Calculated properties

W3Cr in Cmmm, no. 65 | SevenNet-l3i5 (machine-learned potential) | volume 15.2 Å³/atom
Hf2SnAs3 in P-4m2 | r²SCAN | density 9.633 g/cm³ | mean distance to the nearest neighbour 2.751 Å | lattice constant a 3.809 Å | lattice constant c 8.323 Å | mean distance from the Sn site to its 8 nearest neighbours 2.860 Å
SrMgZnAl2 in I-4m2, no. 119, using the SrMgZnGa2 cell parameters | HSE06 | computed band gap 0.00 eV
Cd3Al2GaSb3Te3 in Cm, no. 8 | LDA | mean electron mass 0.04 m_e
MoRu2Si in P4/mmm, no. 123 | PBEsol | density of states within about 0.2 eV of the Fermi level 0.596 states/eV per atom | mean Fermi velocity 5.199 10⁵ m/s | shear modulus (Hill average) 149.2 GPa | Young's modulus (Hill average) 383.7 GPa | elastic constant C11 533.5 GPa | elastic constant C12 134.5 GPa
rock-salt PbSe in Fm-3m, +2.4% biaxial strain in the (110) plane, other dimensions held | LDA | energy relative to the unstrained cell 12.67 meV/atom | mean in-plane stress, positive in tension 2.905 GPa
Mg2Zn3O5 in I4/mmm | MACE-MPA-0 (machine-learned potential) | volume 10.0 Å³/atom
Cd4HgSSe4 in R3m, -0.8% biaxial strain in the (0001) plane | PET-MAD-S 1.6 (machine-learned potential) | energy relative to the unstrained cell 0.895 meV/atom | mean in-plane stress, positive in tension -0.628 GPa
Ti3Co2In3 in P-62m | r²SCAN (remark: without LO-TO splitting) | top optical phonon 262 cm-1
K3ScNb2O8 in P-3m1, no. 164 | r²SCAN | hole mass (harmonic mean over directions) 2.869 m_e
AgSbS in C2/m, no. 12 | HSE06 | energy of formation -0.05 eV/atom
KLiS in P-6m2, no. 187 | r²SCAN | mean electron mass 0.37 m_e